DFT results

aqueous Ge–Si oxidation reaction between H2O2 and the GeH(OH)2–SiH3 molecular cluster model of SiGe, 3 further explicit waters, etchant at 1 mol/L, a second alternative to the lowest path found, multistep oxidation / PBE0-D3(BJ)/SMD//B3LYP-D4 (remark: this method missed its lab check; rough, as a constrained structure stands in for a saddle; ωB97M-V's barriers for Ge and SiGe are far above those from measured etch rates) / Gibbs free energy barrier at 25 °C (largest rise from the reactants or any preceding minimum): 85.0 kJ mol⁻¹
aqueous-phase oxidation by H2O2 of the Si-H bond in silicon modeled as a Si(SiH3)3-H cluster, 4 extra explicit H2O, [etchant] = 1 M, multistep oxidation pathway / ωB97M-V/C-PCM//B3LYP-D4 (remark: this method missed its lab check) / Gibbs free energy barrier at 25 °C (largest rise from the reactants or any preceding minimum): 148.5 kJ mol⁻¹ / log10 of the pseudo-first-order Eyring rate constant per bond in s⁻¹ at 25 °C and 1 mol/L etchant: -13.2
reaction SiF3-OAl(OH)2(H2O) + HF (aqueous Si–O cleavage, Al silicate cluster model), 3 extra explicit H2O, [etchant] = 1 M, associative pathway / ωB97M-V/SMD//B3LYP-D4 (remark: this method missed its lab check; the metal has fewer neighbors than in many solids, so may react far more easily than its film; the metal may hold too few waters; forms with a further bridge, which can be much lower, were left out) / Gibbs free energy barrier at 25 °C (largest rise from the reactants or any preceding minimum): 39.0 kJ mol⁻¹ / log10 of the pseudo-first-order Eyring rate constant per bond in s⁻¹ at 25 °C and 1 mol/L etchant: 6.0
Ge-Ge bond cleavage by F⁻ in the germanium cluster model Ge(GeH3)(OH)2-GeH3 in water, 1 extra explicit H2O, 1 M etchant, associative mechanism / r²SCAN-D4/SMD//B3LYP-D4 (remark: this method missed its lab check; with so few waters the barrier may be far off; ωB97M-V's barriers for Ge and SiGe are far above those from measured etch rates) / Gibbs free energy barrier at 25 °C (largest rise from the reactants or any preceding minimum): 71.3 kJ mol⁻¹ / log10 of the pseudo-first-order Eyring rate constant per bond in s⁻¹ at 25 °C and 1 mol/L etchant: 0.3
acidic Ti–O hydrolysis (cluster: TiF3-OTi(OH)3, model for: TiO2, etchant: aq. H3O⁺), 3 more waters included explicitly, 1 mol dm⁻³ etchant, proceeds by hydrolysis / ωB97M-V/C-PCM//B3LYP-D4 (remark: this method missed its lab check; the metal has fewer neighbors than in many solids, so may react far more easily than its film; the metal may hold too few waters; ωB97M-V's barriers on metals are below measured ones; forms with a further bridge, which can be much lower, were left out) / Gibbs free energy barrier at 25 °C (largest rise from the reactants or any preceding minimum): 72.1 kJ mol⁻¹ / log10 of the pseudo-first-order Eyring rate constant per bond in s⁻¹ at 25 °C and 1 mol/L etchant: 0.2
wet-etch step in which HF in water breaks the Ge-Si bond of the SiGe cluster model Ge(SiH3)(OH)F-SiH3, 3 extra explicit H2O, [etchant] = 1 M, associative pathway / LC-ωPBE-D3(BJ)/SMD//B3LYP-D4 (remark: this method missed its lab check; ωB97M-V's barriers for Ge and SiGe are far above those from measured etch rates) / Gibbs free energy barrier at 25 °C (largest rise from the reactants or any preceding minimum): 171.7 kJ mol⁻¹ / log10 of the pseudo-first-order Eyring rate constant per bond in s⁻¹ at 25 °C and 1 mol/L etchant: -17.3
aqueous oxidation of the Si-As bond of SiH2(OH)-AsH2 (a cluster model of arsenic-doped silicon) by H2O2 with NH3, 3 additional explicit water molecules, 1 M preassociated etchant, stepwise oxidation / PBE0-D3(BJ)/SMD//B3LYP-D4 (remark: this method missed its lab check) / Gibbs free energy barrier at 25 °C (largest rise from the reactants or any preceding minimum): 45.7 kJ mol⁻¹ / log10 k (Eyring, per bond, k in s⁻¹, 25 °C, 1 M preassociated etchant): 4.8
Si-N bond breaking by H2O (NH3-assisted, aqueous, Si3N4 cluster model Si(NH2)(OH)2-NHSiH3), 3 extra explicit H2O, [etchant] = 1 M, associative pathway / PBE0-D3(BJ)/SMD//B3LYP-D4 (remark: this method missed its lab check; ωB97M-V's Si-N barriers are far below those from measured etch rates) / Gibbs free energy barrier at 25 °C (largest rise from the reactants or any preceding minimum): 49.7 kJ mol⁻¹ / log10 of the pseudo-first-order Eyring rate constant per bond in s⁻¹ at 25 °C and 1 mol/L etchant: 4.1